Within r2SCAN+U+rVV10, the potassium lead manganese chloride KPbMnCl$_6$ (No. 15) is found to have a field gradient Vzz (K) of -1.16 ×10²¹ V/m², a field gradient's asymmetry (K) of 0.56, a quadrupole coupling size (K) of 1.69 MHz, a highest NQR line (K) of 0.887 MHz, a field gradient Vzz (Pb) of 17.4 ×10²¹ V/m² and a field gradient's asymmetry (Pb) of 0.25.